Simulation summary

hexagonal Mn4YB in P6/mmm | DFT-r2SCAN | magnetic moment per atom 0.81 μ_B/atom
rhombohedral USc3Na4Te8 in R-3m | r2SCAN+rVV10 | magnetic moment per atom 0.00 μ_B/atom
monoclinic Fe2AgF8 in C2/m | r2SCAN+U | magnetic moment per atom 0.00 μ_B/atom
Fr4CuSi2O7 in P-1 | DFT-r2SCAN | magnetic moment per atom 0.00 μ_B/atom